Computed values

Zr6CoIn2 (P-62m) / SevenNet-l3i5 (machine-learned potential) / ΔH_f -0.3 eV/atom
hexagonal cadmium copper silicide CdCu₆Si (P6̄m2) / HSE06 (remark: doubtful: it includes the strain energy of another functional's geometry) / ΔH_f 0.0 eV/atom